{"compound": "La2Ni5Zn2", "space_group": "R-3m", "method": "r2SCAN", "hyperbolic window width [eV]": 0.00, "average imaginary part of the interband relative permittivity (800–2500 nm)": 53}
{"compound": "La3Pd4Si4", "space_group": "Immm", "method": "r2SCAN", "hyperbolic window width [eV]": 0.00, "average imaginary part of the interband relative permittivity (800–2500 nm)": 33}